Simulation summary

LiSbTeO6 (space group #163) was studied in r2SCAN, where its energy above the convex hull equals 0.0 meV per atom, its cohesive energy equals 4.05 eV atom⁻¹, its ρ equals 5.32 g cm⁻³ and its formation energy E_f calculated with spin–orbit coupling (SOC) equals -1.435 eV atom⁻¹.
Ti2Pd3Ag (space group #123) was studied in r2SCAN, where its interband imaginary permittivity ε″ at 3 eV equals 18 and its interband imaginary permittivity ε″ at 5 eV equals 8.0.
CrMnRuGe (space group F-43m) was studied in r2SCAN, where its magnetic moment per atom equals 0.26 μ_B/atom.
Within r2SCAN, Ba2ZnO3 (space group #15) is found to have a stiffness matrix element C46 of -1.8 GPa.